First-principles data

Q: What does PBE+D3(BJ) give for tetragonal cuprous iodide?
A: The lattice parameter along the a axis is 4.034 Å, the length of lattice vector c is 6.252 Å, the density ρ is 6.217 g/cm^3, the average nearest-neighbour interatomic distance is 2.660 Å, the shortest I nearest-neighbour distance is 2.660 Å and the maximum first-shell I–neighbour separation r_max is 2.660 Å.
Experimentally, CuI (F-43m) has a density of 5.63 g/cm³ (298 K).

Q: What does GGA-PBE give for FeCuGaAl (P4mm) (at 8 GPa)?
A: The lattice parameter along the a axis is 2.906 Å, the length of lattice vector c is 5.709 Å, the density ρ is 7.443 g/cm^3, the average nearest-neighbour interatomic distance is 2.472 Å and the ⟨d⟩ from the Ga site to its 12 NNs is 2.623 Å.